Simulation summary

| Compound | Symmetry | Case | Functional | Result |
|---|---|---|---|---|
| tetragonal cesium rubidium tantalum selenide (CsRb2TaSe4) | I-42m, #121 | - | optB88-vdW | volume per atom 37.2 Å3/atom |
| AlB2-type ZrB2 | - | [0001], [1-100] shear strain component = +3% | DFT (r2SCAN) | lowest zone-centre optic mode frequency (negative when imaginary) 431.2 cm^-1; λ 0.127; 300 K electron mean free path 46.25 nm |
| SrCu4Ag | F-43m | - | PET-MAD-S 1.6 (machine-learned potential) | longitudinal sound speed in the polycrystalline material 3.713 km/s; polycrystalline transverse sound velocity 1.823 km/s; Debye temperature from elastic constants 241.7 K |
| trigonal strontium zinc oxide (SrZnO2) | P3_121, #152 | - | vdW-DF-cx | bulk modulus B0 107 GPa |